Within DFT (r2SCAN), tin at the titanium position (site 1 of 2) in hexagonal Ti4BiN2S (space group P-6m2) (1/16 substitution) is found to have a lattice parameter along the a axis of 3.281 Å, a c of 12.29 Å, a mean distance between the dopant and its 3 nearest neighbours of 2.547 Å and a relative change in volume per atom of 4.190 %.
Within DFT (r2SCAN), the (110) surface of cubic VRu2Ga (space group Fm-3m) (6.3 Å thin film) is found to have a DOS near EF (about ±0.2 eV) of 0.821 states/eV per atom.
A neutral silicon antisite on the gallium site (4-fold site) in tetragonal BaGa3Si (space group I4mm) (45-site supercell) was studied in BEEF-vdW, where its DOS near EF (about ±0.4 eV) equals 0.302 states/eV per atom.
Gallium at the tin position in tetragonal Cu2Sn (space group P4/nmm) (1/8 substitution) was studied in r²SCAN+SOC, where its DOS near EF (about ±0.4 eV) equals 0.307 states/eV per atom.
The (110) surface of ZrTiO4 (space group I41md) (9.4 Å film) was studied in DFT (r2SCAN), where its CBM depth below vacuum equals 4.3 eV.
Within hybrid DFT (HSE06), a neutral La vacancy (site 1 of 2) in La8Si5As (space group I-4) (28-atom cell, from the pure elements) (remark: doubtful: it includes the strain energy of another functional's geometry) is found to have an energy of formation of 3.2 eV.
Within PBEsol+DMFT, hexagonal Zr3Ti3CoSe2 (space group P-62m) is found to have a long-time d-shell moment in the paramagnet (maximum over sites) of 0.175 μ_B and an instantaneous d-shell moment (maximum over sites) of 1.634 μ_B.
Palladium at the rhodium position in tetragonal RhIn2 (space group P4/mmm) (1/8 substitution) was studied in DFT (r2SCAN), where its ΔE_sub equals 0.2 eV.
Within r²SCAN+SOC, rhombohedral Pt12Te15I (space group R3m) is found to have a DOS near EF (about ±0.4 eV) of 0.351 states/eV per atom.
Within DFT (r2SCAN), the (100) surface of tetragonal Zr4N3 (space group I4/mmm) (11.4 Å thin film) is found to have a theoretical bandgap of 0.0 eV.
tetragonal ordered PbS0.8Se0.2 (space group I4/m) was studied in SCAN+rVV10 (remark: doubtful: it includes the strain energy of another functional's geometry), where its formation energy from the elements equals -0.6 eV per atom.
trigonal potassium hexafluoroiridate(IV) (space group P-3m1) was studied in HISS, where its theoretical energy gap between occupied and unoccupied states equals 3.192 eV and its maximum local spin moment equals 0.654 μ_B.
Thallium at the mercury position in stannite Cu2HgGeTe4 (1/4 substitution) was studied in N12 (remark: doubtful: it includes the strain energy of another functional's geometry), where its ΔE_sub equals 0.3 eV.
The (101) surface of Ti4Ru5Ge (space group P4/mmm) (9.0 Å film) was studied in SevenNet-l3i5 (machine-learned potential), where its E_surf equals 2.2 J/m².
monoclinic Ba2AlTe4 (space group P21/m) was studied in optB88-vdW (remark: doubtful), where its DOS near EF (about ±0.4 eV) equals 0.051 states/eV per atom.
Within WC, tetragonal Pt7Cu5 (space group P4mm) is found to have a DOS near EF (about ±0.4 eV) of 1.002 states/eV per atom.